Calculated properties

We ran GGA-PBEsol on a neutral Zr-on-Ta antisite defect in rhombohedral C$_4$TaZr$_3$ (R-3m) (32-atom supercell, referenced to the pure elements) and found that its formation energy is -0.51 eV.
We ran SevenNet-0 (machine-learned potential) on a neutral O interstitial in ScGaN2 (P3m1) (36-atom cell, from the pure elements) and found that its formation energy is -0.26 eV.
When a neutral W vacancy (14-fold site) in orthorhombic Nb$_2$W$_3$ (Fmmm) (Nb-rich environment, 35 atoms per supercell) is calculated with GGA-PBE, the formation energy is 3.91 eV.
We ran PBE+D3(BJ) on a neutral Ga vacancy (site 3 of 3) in trigonal ordered In$_{0.25}$Ga$_{0.75}$Se (P3m1) (32-atom supercell, referenced to the pure elements) (remark: doubtful) and found that its formation energy is 2.47 eV.
We ran GGA-PBE on a neutral Zn self-interstitial in monoclinic Hg$_2$S$_2$TeZn (Cm) (30-atom supercell, referenced to the pure elements) and found that its formation energy is 1.02 eV.
We ran GGA-PBE on a neutral Se vacancy in rhombohedral ordered ZnS$_{0.5}$Se$_{0.5}$ (R3m) (28-atom supercell, referenced to the pure elements) (remark: doubtful: it includes the strain energy of another functional's geometry) and found that its formation energy is 2.79 eV.
We ran r2SCAN+D3(BJ) on a neutral Se vacancy (site 5 of 6) in trigonal HfSe$_6$SnZr (P3m1) (36-atom supercell, referenced to the pure elements) and found that its formation energy is 3.79 eV.
We ran r²SCAN on a neutral S-on-Cd antisite defect (site 2 of 3) in monoclinic ordered Zn$_{0.25}$Cd$_{0.75}$S (Cm) (32-atom supercell, referenced to the pure elements) and found that its formation energy is 3.26 eV.